Task: estimate the r2SCAN+rVV10 result for Ir2 cluster adsorbed on clean alpha-Al$_2$O$_3$(0001) (lowest-energy geometry found, no chemical reaction with the support) (remark: this method missed its lab check; the flat form isn't level).
Answer: binding energy per atom against isolated adatoms (positive if bound) 1.59 eV, energy to detach one atom as an isolated adatom 3.17 eV, energy per atom relative to the bulk metal 3.79 eV and binding energy per atom against free atoms (positive if bound) 3.79 eV

Task: estimate the DFT-PBEsol result for an adsorbed rhodium cluster of 6 atoms on the clean W-terminated WC(0001) surface (lowest-energy geometry found, no chemical reaction with the support) (remark: the same calculation in r2SCAN+rVV10 missed its lab check; a larger cell may hold a lower, longer shape).
Answer: binding energy per atom against isolated adatoms (positive if bound) 0.31 eV, energy to detach one atom as an isolated adatom 0.64 eV, energy per atom relative to the bulk metal -0.37 eV, binding energy per atom against free atoms (positive if bound) 7.04 eV, energy to split into adsorbed clusters of 4 and 2 atoms 0.84 eV and energy to split into adsorbed clusters of 3 and 3 atoms 0.70 eV

Q: What does rev-vdW-DF2 give for Ni_4 on 2D hexagonal BN (monolayer) (lowest-energy geometry found, no chemical reaction with the support) (remark: the same calculation in r2SCAN+rVV10 missed its lab check)?
A: The binding energy per atom against isolated adatoms (positive if bound) is 1.50 eV, the energy to detach one atom as an isolated adatom is 2.35 eV, the energy per atom relative to the bulk metal is 2.24 eV and the energy to split into adsorbed clusters of 2 and 2 atoms is 3.19 eV.

Task: estimate the r2SCAN+rVV10 result for Ir cluster with 2 atoms on Ru(0001) (lowest-energy geometry found, no chemical reaction with the support) (remark: this method missed its lab check).
Answer: binding energy per atom against isolated adatoms (positive if bound) 0.21 eV, energy to detach one atom as an isolated adatom 0.41 eV, energy per atom relative to the bulk metal 1.24 eV and binding energy per atom against free atoms (positive if bound) 6.34 eV